Calculated properties

r²SCAN run on Ti2VNi9 in P4/mmm finished: C_abs/V of a small sphere in water (400–700 nm) = 7.3 μm²/μm³, C_abs/V of a small sphere in water (700–1350 nm) = 2.0 μm²/μm³
r²SCAN run on Ca2Ga3Al5 in P-4m2 finished: C_abs/V of a small sphere in water (400–700 nm) = 8.8 μm²/μm³, C_abs/V of a small sphere in water (700–1350 nm) = 4.6 μm²/μm³
r²SCAN run on LaBe3P3 in Pnma finished: C_abs/V of a small sphere in water (400–700 nm) = 4.6 μm²/μm³, C_abs/V of a small sphere in water (700–1350 nm) = 1.2 μm²/μm³
r²SCAN run on NiRh4ZnIn2 in P4/mmm finished: C_abs/V of a small sphere in water (400–700 nm) = 17 μm²/μm³, C_abs/V of a small sphere in water (700–1350 nm) = 4.5 μm²/μm³
r²SCAN run on YZrSn in P4/nmm finished: C_abs/V of a small sphere in water (400–700 nm) = 16 μm²/μm³, C_abs/V of a small sphere in water (700–1350 nm) = 5.9 μm²/μm³
r²SCAN run on CaInAl in Pnma finished: C_abs/V of a small sphere in water (400–700 nm) = 11 μm²/μm³, C_abs/V of a small sphere in water (700–1350 nm) = 4.5 μm²/μm³
r²SCAN run on Ba2Cu4SnGe3 in P-4m2 finished: C_abs/V of a small sphere in water (400–700 nm) = 22 μm²/μm³, C_abs/V of a small sphere in water (700–1350 nm) = 7.3 μm²/μm³
r²SCAN run on Y2Au3Al4Si2 in Cmmm finished: C_abs/V of a small sphere in water (400–700 nm) = 18 μm²/μm³, C_abs/V of a small sphere in water (700–1350 nm) = 5.6 μm²/μm³
r2SCAN+rVV10 run on NbIr2Te6 in C2/m finished: C_abs/V of a small sphere in water (400–700 nm) = 13 μm²/μm³, C_abs/V of a small sphere in water (700–1350 nm) = 6.3 μm²/μm³
r²SCAN run on LaIrGa2 in P2_1/m finished: C_abs/V of a small sphere in water (400–700 nm) = 16 μm²/μm³, C_abs/V of a small sphere in water (700–1350 nm) = 5.4 μm²/μm³
r²SCAN run on BaCaSn4 in F-43m finished: C_abs/V of a small sphere in water (400–700 nm) = 21 μm²/μm³, C_abs/V of a small sphere in water (700–1350 nm) = 2.3 μm²/μm³
r²SCAN run on Hf2MnPd in P4/mmm finished: C_abs/V of a small sphere in water (400–700 nm) = 12 μm²/μm³, C_abs/V of a small sphere in water (700–1350 nm) = 6.3 μm²/μm³